ordered Cd0.2Zn0.8O [I4/mmm], (001)-plane biaxial strain: +2%, cell clamped out of plane | PBEsol | energy relative to the unstrained cell 8.478 meV/atom | mean in-plane stress, positive in tension 6.396 GPa